formula	system	functional	remark	initial-state O 1s binding-energy shift (relative to its element's mean in the defect-free film) [eV]	initial-state O 1s binding-energy shift (relative to the same atom without the defect) [eV]
InGaZnO4 in a low-density amorphous state at 4.75 g/cm³	O atom (bonded to 1 Ga and 2 Zn; 2.95 Å from the defect) at interstitial H (charge +1; as a hydroxyl; nearest metals Ga at 2.4 Å, Ga at 2.6 Å, Zn at 2.7 Å, Zn at 2.9 Å and In at 3.2 Å)	r²SCAN	not checked against measurements; a learned potential made the glass; without the cell's charged background, about 0.2 eV higher per unit of positive charge; with the core hole its sign may differ	-0.08	0.07